Calculated properties

At the r2SCAN level, CePdAsO in P4/nmm shows a nearest-neighbour bond length d(Ce–O) of 2.37 angstrom and a nearest-neighbour bond length d(Pd–As) of 2.49 angstrom. According to r2SCAN, MnPt5Si in P4/mmm has a nearest-neighbour bond length d(Pt–Si) of 2.45 angstrom and a nearest-neighbour bond length d(Mn–Pt) of 2.76 angstrom. At the r2SCAN level, Ta3C2 in R-3c shows a nearest-neighbour bond length d(Ta–C) of 2.16 angstrom. At the r2SCAN level, RaPdF6 in R-3m shows a nearest-neighbour bond length d(Pd–F) of 1.92 angstrom and a nearest-neighbour bond length d(Ra–F) of 2.87 angstrom. According to r2SCAN, LiPbF3 in R3c has a nearest-neighbour bond length d(Li–F) of 1.94 angstrom and a nearest-neighbour bond length d(Pb–F) of 2.44 angstrom. At the r2SCAN level, YMg11Rh in C2/m shows a nearest-neighbour bond length d(Mg–Rh) of 2.78 angstrom, a Mg–Mg nearest-neighbor distance of 2.85 angstrom and a nearest-neighbour bond length d(Y–Mg) of 3.47 angstrom. According to r²SCAN+rVV10, LaGdSi2I2 in P3m1 has a Si–Si nearest-neighbor distance of 2.41 angstrom, a nearest-neighbour bond length d(Gd–Si) of 3.02 angstrom, a nearest-neighbour bond length d(La–Si) of 3.12 angstrom, a nearest-neighbour bond length d(Gd–I) of 3.16 angstrom and a nearest-neighbour bond length d(La–I) of 3.26 angstrom. According to r2SCAN, Rh2In3 in Immm has a nearest-neighbour bond length d(Rh–In) of 2.63 angstrom. At the r2SCAN level, CaZrP2 in R-3m shows a nearest-neighbour bond length d(Zr–P) of 2.68 angstrom and a nearest-neighbour bond length d(Ca–P) of 2.88 angstrom. According to r²SCAN+rVV10, C15H10BrClO3S in P-1 has a nearest-neighbour bond length d(C–H) of 1.08 angstrom, a nearest-neighbour bond length d(C–O) of 1.36 angstrom, a C–C nearest-neighbor distance of 1.37 angstrom, a nearest-neighbour bond length d(O–S) of 1.44 angstrom, a nearest-neighbour bond length d(C–Cl) of 1.74 angstrom and a nearest-neighbour bond length d(C–Br) of 1.89 angstrom. According to r²SCAN+rVV10, C17H11Br2NO2 in P-1 has a nearest-neighbour bond length d(C–H) of 1.08 angstrom, a nearest-neighbour bond length d(C–O) of 1.22 angstrom, a C–C nearest-neighbor distance of 1.36 angstrom, a nearest-neighbour bond length d(C–N) of 1.37 angstrom and a nearest-neighbour bond length d(C–Br) of 1.88 angstrom. At the r2SCAN level, Co4ZnGa11 in P2/m shows a nearest-neighbour bond length d(Co–Ga) of 2.30 angstrom and a nearest-neighbour bond length d(Co–Zn) of 2.41 angstrom.